Calculated properties

TlAuCl₂F₂ in C2/c / r²SCAN + spin-orbit coupling / VB spin splitting 0.00 meV / valence-band linear Rashba/Dresselhaus spin-splitting coefficient 0.00 eV Å / conduction-band spin splitting 0.00 meV / conduction-band spin-splitting coefficient α 0.00 eV Å